DFT results

HSE06 ΔSCF on r2SCAN+rVV10 geometries gives an O atom (bonded to H and O, and to Hf of the surface; donating an H bond to F; one of 2 alike) of intact adsorbed H2O2 on HfO$_2$ (amorphous, 6.7 surface F per nm²) (at a coverage of 0.84/nm²) (remark: its lab check passed, but had no case like this; one small patch, and a learned potential made the glass; the surface is metastable, as it has a lower form; a bond of the surface opens; less sure, as electrons probably drifted into a level that the hole pulls down) an O 1s BE (vs. E$_{vac}$ of the adsorbate-free surface, one-point calibration to experiment) of 540.92 eV and an O 1s BE shift from the substrate signal of 5.29 eV.

PBEsol ΔSCF on r2SCAN+rVV10 geometries gives a surface O atom (bonded to H and Si; donating an H bond to O; 1.2 Å below the adsorbate-free surface's top heavy atom) beside reacted H2O (split into CH4O (with CH3 from the slab, with no bond to the surface) and H (on O)) on α-cristobalite SiO$_2$(101) surface with 4.9 OCH$_3$ groups per nm² (at a coverage of 0.61/nm²) (remark: its lab check passed, but had no case like this; other products may be lower) an O 1s BE (vs. E$_{vac}$ of the adsorbate-free surface, one-point calibration to experiment) of 536.60 eV and an O 1s BE shift from the substrate signal of -0.26 eV.